First-principles data

PtRu2Sc3 (space group Cmmm), on the lattice of Sc3Ru2Ni by r2SCAN+rVV10 -> N(E) within ~0.2 eV of E_F 0.393 states/eV per atom
SnRu2Zr (space group Fm-3m) by r2SCAN+SOC -> N(E) within ~0.2 eV of E_F 0.093 states/eV per atom
GaInNSb (space group Pm) by rev-vdW-DF2 (remark: doubtful) -> N(E) within ~0.2 eV of E_F 0.191 states/eV per atom
HfWTi2C4 (space group Pmmm) by WC -> N(E) within ~0.2 eV of E_F 0.337 states/eV per atom